First-principles data

Formula  Case  Functional  Remark  Enthalpy change from the free reactants at 298 K [kJ/mol]
the reactant complex of the gas-phase protolysis Sc(N(CH3)2)3 + HI → Sc(N(CH3)2)2I + HN(CH3)2  singlet  ωB97M-V//ωB97X-D3(BJ)  not checked against measurements  -34.9
gas-phase adduct of Ga(C2H5)3 with SiH3N(CH3)2 preceding ligand exchange to Ga(N(CH3)2)(C2H5)2 and SiH3CH2CH3  singlet  r²SCAN-D4//ωB97X-D3(BJ)  not checked against measurements  -65.2
reactant-side complex in the gas-phase protolytic ligand exchange MoF5 + HN(CH3)2 → Mo(N(CH3)2)F4 + HF  doublet  r²SCAN-D4//ωB97X-D3(BJ)  not checked against measurements  -152.6
post-reaction complex of the ligand exchange HfHCl3 + SiH4 → HfH2Cl2 + SiH3Cl in the gas phase  singlet  r²SCAN-D4//ωB97X-D3(BJ)  not checked against measurements  97.9
the reactant complex of the gas-phase ligand exchange CuI + Al(N(CH3)2)3 → Cu(N(CH3)2) + Al(N(CH3)2)2I  singlet  ωB97M-V//ωB97X-D3(BJ)  not checked against measurements  -149.5
intermediate formed when N2H4 oxidatively adds to MoI4 in the gas phase to afford Mo(NH2)2I4  triplet, with both the old and the new bonds  PBE0-D3(BJ)//ωB97X-D3(BJ)  not checked against measurements  -105.6
the product complex of the gas-phase protolysis Ni(CH2CHCH2)2 + HI → Ni(CH2CHCH2)I + CH3CHCH2  singlet  r²SCAN-D4//ωB97X-D3(BJ)  not checked against measurements  -134.2
post-reaction complex of the ligand exchange PtF6 + Al(CH3)2Cl → PtClF5 + Al(CH3)2F in the gas phase  triplet  ωB97M-V//ωB97X-D3(BJ)  not checked against measurements; strong spin-orbit coupling is left out  -460.6
reactant complex (RC) of MoOCl4 + CH3C(O)OH → MoO(CH3C(O)O)Cl3 + HCl, a gas-phase protolysis  singlet  PBE0-D3(BJ)//ωB97X-D3(BJ)  not checked against measurements  -67.0
post-reaction complex of the ligand exchange TiHF3 + SiH4 → TiH2F2 + SiH3F in the gas phase  singlet  r²SCAN-D4//ωB97X-D3(BJ)  not checked against measurements  72.3
reactant-side complex in the gas-phase protolytic ligand exchange RhCl3 + CH3C(O)OH → Rh(CH3C(O)O)Cl2 + HCl  singlet  r²SCAN-D4//ωB97X-D3(BJ)  not checked against measurements; a ground state's spin is unsure  -120.5
post-reaction complex of the ligand exchange TaH2(CH3)Cl2 + AlH3 → TaH3Cl2 + AlH2(CH3) in the gas phase  singlet  r²SCAN-D4//ωB97X-D3(BJ)  not checked against measurements  -159.1
reactant complex of the gas-phase oxidative addition Ir(hfac)(CO) + H2O → IrH(hfac)(OH)(CO)  singlet; hfac: hexafluoroacetylacetonate  PBE0-D3(BJ)//ωB97X-D3(BJ)  not checked against measurements  -138.2
the reactant complex of the gas-phase abstraction Al(CH3)2Cl + O → Al(CH2)(CH3)Cl + OH  triplet  PW6B95-D3(BJ)//ωB97X-D3(BJ)  not checked against measurements  -151.7
reactant complex of the gas-phase ligand exchange Ir(cod)Cp + AlCl3 → Ir(cod)Cl + AlCpCl2  singlet; cod: 1,5-cyclooctadiene  ωB97M-V//ωB97X-D3(BJ)  not checked against measurements  -68.6
reactant complex of the gas-phase abstraction Rh(EtCp)(CO)2 + H → Rh(cyclo[C(CH2CH2)CHCHCHCH])(CO)2 + H2  doublet  r²SCAN-D4//ωB97X-D3(BJ)  not checked against measurements  -116.3
the reactant complex of the gas-phase insertion GaF3 + SiHCl → Ga(SiHClF)F2  singlet  PBE0-D3(BJ)//ωB97X-D3(BJ)  not checked against measurements  -144.9
entrance-channel complex of the gas-phase Ta(CH3)3Cl2 + HCOOH → Ta(HCOO)(CH3)2Cl2 + CH4 protolysis  singlet  PW6B95-D3(BJ)//ωB97X-D3(BJ)  not checked against measurements  -32.3
the reactant complex of the gas-phase ligand exchange Hf(C2H5)F3 + Zn(C2H5)2 → Hf(C2H5)2F2 + Zn(C2H5)F  singlet  r²SCAN-D4//ωB97X-D3(BJ)  not checked against measurements  -26.5
product complex of the gas-phase ligand exchange Ir(cod)Cp + Al(CH3)3 → Ir(CH3)(cod) + Al(CH3)2Cp  singlet; cod: 1,5-cyclooctadiene  PW6B95-D3(BJ)//ωB97X-D3(BJ)  not checked against measurements  3.5
an intermediate of the gas-phase ligand exchange Rh(EtCp)(CO)2 + AlH3 → RhH(CO)2 + AlH2(EtCp)  singlet, with both the old and the new bonds  PW6B95-D3(BJ)//ωB97X-D3(BJ)  not checked against measurements  -56.1
the reactant complex of the gas-phase oxidative addition Pt(acac)2 + N2H4 → Pt(acac)2(NH2)2  singlet; acac: acetylacetonate  r²SCAN-D4//ωB97X-D3(BJ)  not checked against measurements  -24.3
intermediate of the gas-phase ligand exchange Co(acac)2 + SiH2I2 → Co(acac)I + SiH2IOC(CH3)(CHC(CH3)(O))  quartet, with both the old and the new bonds; acac: acetylacetonate  ωB97M-V//ωB97X-D3(BJ)  not checked against measurements  -1.2
the reactant complex of the gas-phase ligand exchange SiH2I2 + Al(CH3)2Cl → SiHClI2 + AlH(CH3)2  singlet  r²SCAN-D4//ωB97X-D3(BJ)  not checked against measurements  -29.2
pre-reaction complex for the gas-phase abstraction reaction Ti(CH3)Cl3 + CH3 → Ti(CH2)Cl3 + CH4  doublet  PW6B95-D3(BJ)//ωB97X-D3(BJ)  not checked against measurements  -4.9
intermediate formed when HBr oxidatively adds to Ni(CO)3 in the gas phase to afford NiHBr(CO)3  singlet, with both the old and the new bonds  ωB97M-V//ωB97X-D3(BJ)  not checked against measurements  -7.3
product complex of the gas-phase reaction Al(CH3CH(CH3)O)(CH3)2 + SiF(OSiH3)3 → Al(CH3CH(CH3)O)(CH3)F + Si(CH3)(OSiH3)3  singlet; second reactant: a molecular model of a fluoride; surface modeled: silica  PW6B95-D3(BJ)//ωB97X-D3(BJ)  not checked against measurements  -161.6
reactant-side complex in the gas-phase protolytic ligand exchange HfI4 + CH3CH(CH3)OH → Hf(CH3CH(CH3)O)I3 + HI  singlet  PBE0-D3(BJ)//ωB97X-D3(BJ)  not checked against measurements  -81.7
entrance-channel complex of the gas-phase Si(CH3)2(OH)2 + H2O → Si(CH3)(OH)3 + CH4 protolysis  singlet  PW6B95-D3(BJ)//ωB97X-D3(BJ)  not checked against measurements  -24.4
the product complex of the gas-phase ligand exchange W((CH3)3CN)2(N(CH3)2)2 + BH3 → WH((CH3)3CN)2(N(CH3)2) + BH2N(CH3)2  singlet  PW6B95-D3(BJ)//ωB97X-D3(BJ)  not checked against measurements  -198.2
an intermediate of the gas-phase ligand exchange MgCp2 + Al(CH3)3 → Mg(CH3)Cp + Al(CH3)2Cp  singlet, with both the old and the new bonds  PW6B95-D3(BJ)//ωB97X-D3(BJ)  not checked against measurements  -44.0
the reactant complex of the gas-phase reaction Ru(dmpd)2 + C6H5OH → Ru(OC6H5)(dmpd) + Hdmpd  singlet; second reactant: a molecular model of a phenolic hydroxyl; surface modeled: an oxidised carbon mask, or a resist; Hdmpd: 2,4-dimethyl-1,3-pentadiene, dmpd: 2,4-dimethylpentadienyl  PBE0-D3(BJ)//ωB97X-D3(BJ)  not checked against measurements  -34.7